Computed values

With RPBE//rev-vdW-DF2, we obtain for CH₃CH₂I(ads) → CH₃CHI(ads) + H(ads) on Ru(0001) at a PF₃ precoverage of 2.9 nm⁻² (1.02 nm² cell) (remark: not checked against measurements; an adsorbed state may be short-lived) a reaction energy with each species adsorbed separately of 1.86 eV.
Calculations on wurtzite AlN with Ca on 8.33% of the cation sites and Sn on 8.33% of the cation sites (stress-free, one quasi-random Al40Ca4Sn4N48 cell, uniform polarization reversal through the layered hexagonal structure) with r²SCAN+rVV10 yield a cell volume per cation at the saddle point of 21.21 Å³, a transition-state c/a ratio of 1.274 and a calculated band gap (at the transition state) of 2.4 eV.